First-principles data

r²SCAN+rVV10 run on La3PN (P21/m) finished: mean atoms-in-molecules (AIM) charge on La = 1.23 e, mean atoms-in-molecules (AIM) charge on P = -1.90 e, mean atoms-in-molecules (AIM) charge on N = -1.79 e
DFT-r2SCAN run on FeNi3Zn (C2/m) finished: mean atoms-in-molecules (AIM) charge on Fe = 0.41 e, mean atoms-in-molecules (AIM) charge on Ni = -0.20 e, mean atoms-in-molecules (AIM) charge on Zn = 0.20 e
r²SCAN+U run on LiSm2FeO6 (R-3) finished: mean atoms-in-molecules (AIM) charge on Li = 0.90 e, mean atoms-in-molecules (AIM) charge on Sm = 2.21 e, mean atoms-in-molecules (AIM) charge on Fe = 1.99 e, mean atoms-in-molecules (AIM) charge on O = -1.22 e
r²SCAN+rVV10 run on AgAuTe2Se2 (P2/c) finished: mean atoms-in-molecules (AIM) charge on Ag = 0.23 e, mean atoms-in-molecules (AIM) charge on Au = -0.08 e, mean atoms-in-molecules (AIM) charge on Te = 0.23 e, mean atoms-in-molecules (AIM) charge on Se = -0.30 e
r²SCAN+rVV10 run on K2LiLuAs2 (Ibam) finished: mean atoms-in-molecules (AIM) charge on K = 0.75 e, mean atoms-in-molecules (AIM) charge on Li = 0.87 e, mean atoms-in-molecules (AIM) charge on Lu = 1.61 e, mean atoms-in-molecules (AIM) charge on As = -1.99 e
DFT-r2SCAN run on Hf6PtIn2 (P-62m) finished: mean atoms-in-molecules (AIM) charge on Hf = 0.95 e, mean atoms-in-molecules (AIM) charge on Pt = -2.66 e, mean atoms-in-molecules (AIM) charge on In = -1.51 e
DFT-r2SCAN run on Sc2Cr4Al3C3 (C2/c) finished: mean atoms-in-molecules (AIM) charge on Sc = 1.61 e, mean atoms-in-molecules (AIM) charge on Cr = 0.68 e, mean atoms-in-molecules (AIM) charge on Al = -0.31 e, mean atoms-in-molecules (AIM) charge on C = -1.67 e
DFT-r2SCAN run on Ag2HgGeS4 (I-42m) finished: mean atoms-in-molecules (AIM) charge on Ag = 0.45 e, mean atoms-in-molecules (AIM) charge on Hg = 0.62 e, mean atoms-in-molecules (AIM) charge on Ge = 1.42 e, mean atoms-in-molecules (AIM) charge on S = -0.73 e